Computed values

Within RPA+ on r²SCAN's orbitals, migration of the chlorine interstitial in Sc$_{2}$O$_{3}$ (bixbyite, charge state +1) (remark: this method missed its lab check) is found to have an E$_{mig}$ for diffusion in three dimensions of 1.87 eV. Within CCSD(T) embedded in RPA+, diffusion of the $\mathrm{N_{O}}$-$\mathrm{V_{O}}$ complex in MgO (charge state -1) (remark: The region's orbitals weren't clearly set apart from the rest in both structures, so the two regions may not be alike; The program warned of embedding_orbital_count_uncertain; this method missed its lab check) is found to have an E$_{mig}$ for diffusion in three dimensions of 5.36 eV.